We ran DFT (LDA) on NiCu2Zn (P4/mmm) and found that its density of states within about 0.2 eV of the Fermi level is 0.279 states/eV per atom.